{"formula": "orthorhombic lithium zinc chloride (LiZnCl₃)", "sg": "Cmc2₁, no. 36", "xc": "rVV10", "directional harmonic mean hole mass ⟨1/mh*⟩⁻¹ [mₑ]": 1.256}
{"formula": "orthorhombic manganese cobalt germanide (Mn₆Co₅Ge)", "sg": "Cmmm, no. 65", "xc": "PET-OMat-S (machine-learned potential)", "compression modulus [GPa]": 133}
{"formula": "monoclinic Zn₃Se₂Te", "sg": "Cc, no. 9", "xc": "DFT-PBEsol", "directional harmonic mean hole mass ⟨1/mh*⟩⁻¹ [mₑ]": 0.223, "Hill-averaged shear modulus GH [GPa]": 27.06, "modulus of elasticity (Hill average) [GPa]": 70.49, "ν (Hill average)": 0.302, "vL (polycrystal) [km/s]": 4.155}
{"formula": "monoclinic zirconium tin selenide (ZrSnSe₄)", "sg": "P2₁/m, no. 11", "xc": "r2SCAN+rVV10", "calculated direct band gap [eV]": 1.209}